Calculated properties

Cl/Ge(100) at a coverage of 12.5 nm⁻² (substrate initially bare with p(2×2) buckled dimers), recoil ejection of GeCl2 from the surface, kick along the outward normal to the group GeCl2 as a whole, which has 2 Ge-Ge bonds to the surface and whose Ge lies 1.46 Å below the highest atom, 1.28 nm² cell at 0 K; r²SCAN molecular dynamics (remark: not checked against measurements); estimated kinetic energy of outward center-of-mass motion of escaped GeCl$_{2}$ for a recoil of 3.313 eV 0.07 eV; estimated kinetic energy of outward center-of-mass motion of escaped GeCl$_{2}$ for a recoil of 3.495 eV 0.28 eV